Relaxed structures from a DFT study of these cases, among others:
- initially bare cubic TaN(100), after adsorbing 1.3 F per nm²
- the reaction 1/2 F2(g) → F(surface) on initially bare cubic TaN(100), after adsorbing 2.6 F per nm²
- the reaction F(g) → F(surface) on initially bare cubic TaN(100), after adsorbing 2.6 F per nm²
- the reaction HF(g) → F(surface) + 1/2 H2(g) on initially bare cubic TaN(100), after adsorbing 2.6 F per nm²
- the removal of one surface atom as TaF(g) on initially bare cubic TaN(100), after adsorbing 2.6 F per nm²
- the removal of one surface atom as Ta(g) on bare cubic TaN(100)
- the reaction 1/2 F2(g) → F(surface) on initially bare cubic TaN(100), after adsorbing 5.2 F per nm²
- the reaction F(g) → F(surface) on initially bare cubic TaN(100), after adsorbing 5.2 F per nm²

They can include metastable forms and reference structures, such as a clean host or a free molecule. Learned potentials proposed many of the starting structures, and made any amorphous part.

The surface at one coverage (1 F, 32 N and 32 Ta atoms), relaxed in r2SCAN+rVV10 with the first 32 atoms held:
65
Lattice="8.7743 0 0 0 8.7743 0 0 0 26" pbc="T T F"
N 0 0 2
Ta 2.194 0 2
N 4.387 0 2
Ta 6.581 0 2
Ta 0 2.194 2
N 2.194 2.194 2
Ta 4.387 2.194 2
N 6.581 2.194 2
N 0 4.387 2
Ta 2.194 4.387 2
N 4.387 4.387 2
Ta 6.581 4.387 2
Ta 0 6.581 2
N 2.194 6.581 2
Ta 4.387 6.581 2
N 6.581 6.581 2
Ta 0 0 4.194
N 2.194 0 4.194
Ta 4.387 0 4.194
N 6.581 0 4.194
N 0 2.194 4.194
Ta 2.194 2.194 4.194
N 4.387 2.194 4.194
Ta 6.581 2.194 4.194
Ta 0 4.387 4.194
N 2.194 4.387 4.194
Ta 4.387 4.387 4.194
N 6.581 4.387 4.194
N 0 6.581 4.194
Ta 2.194 6.581 4.194
N 4.387 6.581 4.194
Ta 6.581 6.581 4.194
N 2.332 2.336 6.377
N 6.721 2.343 6.374
N 4.262 4.258 6.385
N 8.648 4.268 6.376
N 2.338 6.725 6.375
N 6.72 6.726 6.377
N 4.272 8.645 6.379
N 8.655 8.654 6.405
Ta 2.071 0.126 6.463
Ta 6.49 0.134 6.454
Ta 0.125 2.069 6.458
Ta 4.514 2.078 6.458
Ta 2.079 4.517 6.456
Ta 6.471 4.515 6.455
Ta 0.129 6.489 6.459
Ta 4.512 6.468 6.457
Ta 4.384 0.017 8.434
Ta 2.164 2.16 8.433
Ta 6.544 2.172 8.43
Ta 0.015 4.389 8.432
Ta 4.405 4.401 8.441
Ta 6.551 6.549 8.432
Ta 2.165 6.554 8.431
Ta 0.036 0.022 8.64
N 8.745 2.227 8.728
N 8.756 6.565 8.717
N 2.234 8.747 8.746
N 6.567 8.761 8.705
N 4.363 2.204 8.772
N 2.203 4.368 8.762
N 6.589 4.372 8.772
N 4.371 6.587 8.764
F 0.006 0.008 10.565

A gas (1 F and 1 Ta atoms, net moment 2 μB), relaxed in r2SCAN+rVV10:
2
pbc="F F F"
Ta 0.049 0.03 -0.903
F -0.049 -0.03 0.903

The surface at one coverage (2 F, 32 N and 32 Ta atoms), relaxed in r2SCAN+rVV10 with the first 32 atoms held:
66
Lattice="8.7743 0 0 0 8.7743 0 0 0 26" pbc="T T F"
N 0 0 2
Ta 2.194 0 2
N 4.387 0 2
Ta 6.581 0 2
Ta 0 2.194 2
N 2.194 2.194 2
Ta 4.387 2.194 2
N 6.581 2.194 2
N 0 4.387 2
Ta 2.194 4.387 2
N 4.387 4.387 2
Ta 6.581 4.387 2
Ta 0 6.581 2
N 2.194 6.581 2
Ta 4.387 6.581 2
N 6.581 6.581 2
Ta 0 0 4.194
N 2.194 0 4.194
Ta 4.387 0 4.194
N 6.581 0 4.194
N 0 2.194 4.194
Ta 2.194 2.194 4.194
N 4.387 2.194 4.194
Ta 6.581 2.194 4.194
Ta 0 4.387 4.194
N 2.194 4.387 4.194
Ta 4.387 4.387 4.194
N 6.581 4.387 4.194
N 0 6.581 4.194
Ta 2.194 6.581 4.194
N 4.387 6.581 4.194
Ta 6.581 6.581 4.194
Ta 2.081 0.141 6.45
Ta 4.537 2.108 6.449
N 2.349 2.346 6.372
N 6.743 2.353 6.366
N 4.279 4.277 6.407
N 8.664 4.282 6.374
Ta 0.152 6.493 6.449
N 2.358 6.74 6.366
N 6.738 6.732 6.374
N 4.278 8.669 6.374
N 8.668 8.664 6.408
Ta 6.499 0.143 6.462
Ta 0.138 2.083 6.463
Ta 2.111 4.532 6.463
Ta 6.467 4.526 6.45
Ta 4.526 6.471 6.463
Ta 2.152 2.154 8.427
Ta 6.552 2.151 8.423
Ta 0.015 4.367 8.428
Ta 2.166 6.536 8.423
Ta 6.54 6.542 8.428
Ta 4.403 8.752 8.428
Ta 0.019 0.052 8.644
Ta 4.406 4.438 8.644
N 4.368 2.177 8.679
N 8.744 2.231 8.748
N 2.185 4.356 8.716
N 6.614 4.356 8.704
N 4.357 6.619 8.749
N 8.757 6.565 8.679
N 2.225 8.741 8.7
N 6.573 8.745 8.716
F 0.023 0.005 10.56
F 4.409 4.389 10.56

The surface at one coverage (4 F, 32 N and 32 Ta atoms, net moment 1.8 μB), relaxed in r2SCAN+rVV10 with the first 32 atoms held:
68
Lattice="8.7743 0 0 0 8.7743 0 0 0 26" pbc="T T F"
N 0 0 2
Ta 2.194 0 2
N 4.387 0 2
Ta 6.581 0 2
Ta 0 2.194 2
N 2.194 2.194 2
Ta 4.387 2.194 2
N 6.581 2.194 2
N 0 4.387 2
Ta 2.194 4.387 2
N 4.387 4.387 2
Ta 6.581 4.387 2
Ta 0 6.581 2
N 2.194 6.581 2
Ta 4.387 6.581 2
N 6.581 6.581 2
Ta 0 0 4.194
N 2.194 0 4.194
Ta 4.387 0 4.194
N 6.581 0 4.194
N 0 2.194 4.194
Ta 2.194 2.194 4.194
N 4.387 2.194 4.194
Ta 6.581 2.194 4.194
Ta 0 4.387 4.194
N 2.194 4.387 4.194
Ta 4.387 4.387 4.194
N 6.581 4.387 4.194
N 0 6.581 4.194
Ta 2.194 6.581 4.194
N 4.387 6.581 4.194
Ta 6.581 6.581 4.194
N 0.186 0.178 6.362
N 4.568 0.184 6.361
N 2.129 2.103 6.429
N 6.492 2.127 6.429
Ta 4.302 2.366 6.403
Ta 6.756 4.301 6.404
N 0.18 4.572 6.361
N 4.573 4.565 6.362
N 2.105 6.514 6.429
N 6.516 6.49 6.429
Ta 8.69 6.753 6.403
Ta 2.369 8.688 6.404
Ta 8.714 2.353 6.467
Ta 2.354 4.325 6.468
Ta 4.327 6.74 6.468
Ta 6.741 8.712 6.468
Ta 8.746 4.326 8.411
Ta 4.325 4.36 8.411
Ta 4.359 8.713 8.411
Ta 8.712 8.748 8.411
N 2.179 0.005 8.561
Ta 6.667 2.148 8.649
N 4.393 2.179 8.561
Ta 2.152 2.282 8.649
N 6.566 4.393 8.561
Ta 2.28 6.536 8.649
N 0.006 6.566 8.56
Ta 6.539 6.669 8.649
N 6.536 0.028 8.732
N 0.029 2.15 8.73
N 2.149 4.416 8.731
N 4.416 6.537 8.73
F 2.274 2.152 10.535
F 6.541 2.272 10.536
F 6.663 6.54 10.536
F 2.153 6.661 10.536

The surface at one coverage (6 F, 32 N and 32 Ta atoms, net moment 2 μB), relaxed in r2SCAN+rVV10 with the first 32 atoms held:
70
Lattice="8.7743 0 0 0 8.7743 0 0 0 26" pbc="T T F"
N 0 0 2
Ta 2.194 0 2
N 4.387 0 2
Ta 6.581 0 2
Ta 0 2.194 2
N 2.194 2.194 2
Ta 4.387 2.194 2
N 6.581 2.194 2
N 0 4.387 2
Ta 2.194 4.387 2
N 4.387 4.387 2
Ta 6.581 4.387 2
Ta 0 6.581 2
N 2.194 6.581 2
Ta 4.387 6.581 2
N 6.581 6.581 2
Ta 0 0 4.194
N 2.194 0 4.194
Ta 4.387 0 4.194
N 6.581 0 4.194
N 0 2.194 4.194
Ta 2.194 2.194 4.194
N 4.387 2.194 4.194
Ta 6.581 2.194 4.194
Ta 0 4.387 4.194
N 2.194 4.387 4.194
Ta 4.387 4.387 4.194
N 6.581 4.387 4.194
N 0 6.581 4.194
Ta 2.194 6.581 4.194
N 4.387 6.581 4.194
Ta 6.581 6.581 4.194
Ta 6.472 0.151 6.397
Ta 0.175 2.086 6.384
Ta 4.547 2.125 6.45
N 6.773 2.343 6.358
N 2.372 2.352 6.358
N 4.27 4.303 6.421
N 8.681 4.264 6.414
Ta 6.505 4.534 6.447
Ta 2.063 4.553 6.382
Ta 4.538 6.462 6.384
N 2.339 6.715 6.415
N 6.701 6.749 6.404
N 4.304 8.674 6.43
N 8.664 8.695 6.433
Ta 2.118 0.117 6.488
Ta 0.109 6.494 6.462
Ta 2.179 2.114 8.407
Ta 6.509 2.197 8.406
N 6.578 0.01 8.53
N 8.764 2.193 8.521
N 2.207 4.378 8.499
N 4.385 6.585 8.517
Ta 4.472 4.359 8.64
Ta 8.739 4.471 8.631
Ta 6.591 6.515 8.639
Ta 2.143 6.595 8.65
Ta 4.343 0.069 8.659
N 4.338 2.214 8.683
N 6.614 4.338 8.695
N 8.753 6.613 8.699
Ta 0.08 8.737 8.659
N 2.213 8.753 8.73
F 4.454 0 10.525
F 8.715 0.125 10.523
F 0.082 4.288 10.496
F 4.337 4.389 10.507
F 2.252 6.51 10.51
F 6.524 6.611 10.503

The surface at one coverage (8 F, 32 N and 32 Ta atoms, net moment 1.9 μB), relaxed in r2SCAN+rVV10 with the first 32 atoms held:
72
Lattice="8.7743 0 0 0 8.7743 0 0 0 26" pbc="T T F"
N 0 0 2
Ta 2.194 0 2
N 4.387 0 2
Ta 6.581 0 2
Ta 0 2.194 2
N 2.194 2.194 2
Ta 4.387 2.194 2
N 6.581 2.194 2
N 0 4.387 2
Ta 2.194 4.387 2
N 4.387 4.387 2
Ta 6.581 4.387 2
Ta 0 6.581 2
N 2.194 6.581 2
Ta 4.387 6.581 2
N 6.581 6.581 2
Ta 0 0 4.194
N 2.194 0 4.194
Ta 4.387 0 4.194
N 6.581 0 4.194
N 0 2.194 4.194
Ta 2.194 2.194 4.194
N 4.387 2.194 4.194
Ta 6.581 2.194 4.194
Ta 0 4.387 4.194
N 2.194 4.387 4.194
Ta 4.387 4.387 4.194
N 6.581 4.387 4.194
N 0 6.581 4.194
Ta 2.194 6.581 4.194
N 4.387 6.581 4.194
Ta 6.581 6.581 4.194
N 4.261 0.125 6.415
N 8.649 0.126 6.416
N 2.32 2.067 6.415
N 6.708 2.068 6.415
Ta 0.126 2.318 6.397
Ta 4.512 2.317 6.399
Ta 2.07 4.263 6.4
Ta 6.456 4.262 6.398
N 4.262 4.513 6.416
N 8.648 4.512 6.415
N 2.321 6.455 6.415
N 6.707 6.455 6.415
Ta 0.125 6.704 6.399
Ta 4.513 6.705 6.397
Ta 2.069 8.649 6.398
Ta 6.457 8.65 6.4
N 2.201 0.006 8.57
N 6.589 0.007 8.574
Ta 2.174 2.214 8.641
N 4.379 2.185 8.573
Ta 6.558 2.212 8.64
N 8.766 2.186 8.569
Ta 0.022 4.367 8.641
N 2.202 4.394 8.574
Ta 4.407 4.365 8.642
N 6.588 4.393 8.57
Ta 2.171 6.599 8.64
N 4.379 6.573 8.569
Ta 6.561 6.601 8.641
N 8.766 6.572 8.573
Ta 0.02 8.752 8.641
Ta 4.409 8.754 8.641
F 4.374 0.009 10.497
F 8.766 0.014 10.497
F 2.201 2.179 10.496
F 6.593 2.183 10.496
F 4.378 4.401 10.497
F 8.762 4.396 10.497
F 2.206 6.57 10.496
F 6.588 6.566 10.496

The surface at one coverage (8 F, 32 N and 32 Ta atoms, net moment 1.9 μB), relaxed in r2SCAN+rVV10 with the first 32 atoms held:
72
Lattice="8.7743 0 0 0 8.7743 0 0 0 26" pbc="T T F"
N 0 0 2
Ta 2.194 0 2
N 4.387 0 2
Ta 6.581 0 2
Ta 0 2.194 2
N 2.194 2.194 2
Ta 4.387 2.194 2
N 6.581 2.194 2
N 0 4.387 2
Ta 2.194 4.387 2
N 4.387 4.387 2
Ta 6.581 4.387 2
Ta 0 6.581 2
N 2.194 6.581 2
Ta 4.387 6.581 2
N 6.581 6.581 2
Ta 0 0 4.194
N 2.194 0 4.194
Ta 4.387 0 4.194
N 6.581 0 4.194
N 0 2.194 4.194
Ta 2.194 2.194 4.194
N 4.387 2.194 4.194
Ta 6.581 2.194 4.194
Ta 0 4.387 4.194
N 2.194 4.387 4.194
Ta 4.387 4.387 4.194
N 6.581 4.387 4.194
N 0 6.581 4.194
Ta 2.194 6.581 4.194
N 4.387 6.581 4.194
Ta 6.581 6.581 4.194
N 4.253 0.112 6.42
N 8.668 0.145 6.411
N 2.304 2.052 6.411
N 6.718 2.085 6.42
Ta 0.144 2.338 6.377
Ta 4.486 2.299 6.439
Ta 6.44 4.247 6.378
Ta 2.098 4.286 6.44
N 4.281 4.532 6.411
N 8.64 4.499 6.42
N 6.691 6.439 6.411
N 2.331 6.473 6.42
Ta 0.099 6.686 6.439
Ta 4.531 6.725 6.377
Ta 2.053 8.634 6.378
Ta 6.486 8.673 6.44
N 0.003 2.199 8.499
N 6.582 4.386 8.499
N 4.39 6.586 8.499
N 2.194 8.773 8.499
Ta 4.45 0.025 8.647
Ta 6.522 2.172 8.648
Ta 2.221 2.26 8.638
Ta 4.363 4.325 8.639
Ta 0.063 4.413 8.647
Ta 2.135 6.56 8.648
Ta 6.608 6.647 8.638
Ta 8.75 8.712 8.639
N 6.597 0.025 8.663
N 4.375 2.174 8.661
N 2.21 4.412 8.663
N 8.762 6.561 8.661
F 0.045 0.053 10.491
F 2.153 2.144 10.491
F 6.639 2.242 10.499
F 8.719 4.344 10.498
F 4.432 4.44 10.491
F 6.54 6.532 10.491
F 2.252 6.629 10.499
F 4.332 8.731 10.498

The surface at one coverage (12 F, 32 N and 32 Ta atoms, net moment 1.5 μB), relaxed in r2SCAN+rVV10 with the first 32 atoms held:
76
Lattice="8.7743 0 0 0 8.7743 0 0 0 26" pbc="T T F"
N 0 0 2
Ta 2.194 0 2
N 4.387 0 2
Ta 6.581 0 2
Ta 0 2.194 2
N 2.194 2.194 2
Ta 4.387 2.194 2
N 6.581 2.194 2
N 0 4.387 2
Ta 2.194 4.387 2
N 4.387 4.387 2
Ta 6.581 4.387 2
Ta 0 6.581 2
N 2.194 6.581 2
Ta 4.387 6.581 2
N 6.581 6.581 2
Ta 0 0 4.194
N 2.194 0 4.194
Ta 4.387 0 4.194
N 6.581 0 4.194
N 0 2.194 4.194
Ta 2.194 2.194 4.194
N 4.387 2.194 4.194
Ta 6.581 2.194 4.194
Ta 0 4.387 4.194
N 2.194 4.387 4.194
Ta 4.387 4.387 4.194
N 6.581 4.387 4.194
N 0 6.581 4.194
Ta 2.194 6.581 4.194
N 4.387 6.581 4.194
Ta 6.581 6.581 4.194
F 0.023 0.093 6.247
F 2.172 2.101 6.247
F 8.655 4.268 6.238
F 4.481 4.41 6.247
F 6.485 6.558 6.247
F 2.312 6.7 6.238
F 6.599 2.212 6.281
F 4.369 8.757 6.281
N 2.153 4.428 7.955
N 0.039 6.54 7.954
N 4.377 2.208 8.254
Ta 2.207 2.326 8.317
Ta 4.254 4.376 8.316
Ta 0.076 4.461 8.304
Ta 2.117 6.508 8.304
Ta 6.714 6.596 8.316
Ta 8.761 8.643 8.317
N 6.592 8.762 8.252
N 0.03 2.204 8.41
N 6.59 4.416 8.412
N 4.378 6.554 8.41
N 2.165 8.765 8.411
Ta 6.595 2.207 8.461
Ta 4.374 8.761 8.46
Ta 2.225 4.354 10.22
Ta 8.744 6.616 10.22
N 8.736 0.029 10.401
Ta 6.498 0.084 10.361
Ta 4.471 2.112 10.362
N 2.232 2.167 10.402
N 0.008 4.398 10.425
N 4.413 4.351 10.399
N 2.187 6.572 10.425
N 6.555 6.619 10.397
Ta 8.633 2.229 10.581
Ta 6.615 4.244 10.581
Ta 4.353 6.726 10.58
Ta 2.336 8.741 10.582
N 4.439 0.054 10.83
N 6.53 2.142 10.83
F 0.199 2.269 12.448
F 6.652 4.588 12.446
F 4.319 6.383 12.446
F 1.994 8.7 12.447

The surface at one coverage (16 F, 32 N and 32 Ta atoms, net moment 1.5 μB), relaxed in r2SCAN+rVV10 with the first 32 atoms held:
80
Lattice="8.7743 0 0 0 8.7743 0 0 0 26" pbc="T T F"
N 0 0 2
Ta 2.194 0 2
N 4.387 0 2
Ta 6.581 0 2
Ta 0 2.194 2
N 2.194 2.194 2
Ta 4.387 2.194 2
N 6.581 2.194 2
N 0 4.387 2
Ta 2.194 4.387 2
N 4.387 4.387 2
Ta 6.581 4.387 2
Ta 0 6.581 2
N 2.194 6.581 2
Ta 4.387 6.581 2
N 6.581 6.581 2
Ta 0 0 4.194
N 2.194 0 4.194
Ta 4.387 0 4.194
N 6.581 0 4.194
N 0 2.194 4.194
Ta 2.194 2.194 4.194
N 4.387 2.194 4.194
Ta 6.581 2.194 4.194
Ta 0 4.387 4.194
N 2.194 4.387 4.194
Ta 4.387 4.387 4.194
N 6.581 4.387 4.194
N 0 6.581 4.194
Ta 2.194 6.581 4.194
N 4.387 6.581 4.194
Ta 6.581 6.581 4.194
F 0.091 0.083 6.226
F 6.671 2.307 6.233
F 8.759 4.28 6.239
F 6.488 6.488 6.232
F 2.218 6.552 6.242
F 2.157 2.244 6.254
F 4.371 4.414 6.269
F 4.349 8.729 6.251
N 6.643 0.026 7.988
N 8.733 6.568 8.005
N 4.399 2.181 8.084
N 2.19 0.017 8.242
Ta 2.297 2.053 8.346
Ta 6.46 2.088 8.316
N 2.129 4.392 8.344
N 4.381 6.566 8.326
Ta 2.067 6.678 8.321
Ta 6.643 6.711 8.314
Ta 8.773 8.685 8.336
Ta 4.437 0.006 8.394
Ta 4.354 4.38 8.435
N 6.604 4.387 8.402
Ta 0.023 4.48 8.352
N 8.761 2.191 8.458
Ta 4.255 2.262 10.337
Ta 0.105 6.649 10.252
Ta 6.481 8.769 10.27
N 8.676 0.046 10.438
N 6.568 2.221 10.4
N 0.002 4.405 10.372
N 2.166 6.536 10.432
Ta 4.257 6.493 10.419
N 6.558 6.556 10.423
N 2.12 2.258 10.453
N 4.294 8.771 10.544
Ta 0.148 2.04 10.586
Ta 2.315 4.415 10.588
Ta 6.418 4.394 10.571
N 4.389 4.376 10.791
F 6.231 -0.001 12.423
F 8.638 2.24 12.425
F 6.748 4.454 12.43
F 4.3 1.983 12.503
F 2.062 4.422 12.459
Ta 4.201 0.012 12.597
F 4.368 6.802 12.571
F 2.357 8.73 12.731
F 4.513 0.057 14.432
